We ran DFT-r2SCAN on trirutile-type NiSb2O6 (partner: Al(001), face: (1 1 0)) and found that its W_adh with Al(001) (DFT, r²SCAN) is 1.93 J/m², its Wad/W_coh with Al(001) (r2SCAN) is 0.90 and its r²SCAN-calculated excess energy per unit area of the interface with Al(001) is 0.50 J/m².